| Formula | Symmetry | Method | Reflectance trough wavelength [nm] | R at the reflectance dip [%] |
|---|---|---|---|---|
| Y₃Cu₄Ge₂Si₂ | #71 | r²SCAN | 560 | 46 |
| intermetallic MgGaAl | #187 | r²SCAN | 420 | 71 |
| lanthanum nickel arsenide LaNi₆As₄ | #187 | r²SCAN | 460 | 40 |
| Y₈CuTe₄Se₃ | #166 | r2SCAN+rVV10 | 510 | 21 |